Simulation summary

1. hexagonal CaHgO₂ [P6₃/mmc]: r2SCAN ρ 6.56 g/cm³, E_compound − E_competing phases -110 meV atom⁻¹, atomization energy per atom 3.98 eV per atom
2. tetragonal Al₂GeHf [I4/mmm]: PBEsol ρ 7.57 g/cm³, E_compound − E_competing phases 12 meV atom⁻¹, N(EF) 0.40 per eV per atom
3. CsKPbTiO4 [R3]: r2SCAN ρ 4.61 g/cm³, E_compound − E_competing phases 18 meV atom⁻¹, atomization energy per atom 4.82 eV per atom
4. orthorhombic Ba₂Bi₂O₅ [Pbam]: r2SCAN+U ρ 7.86 g/cm³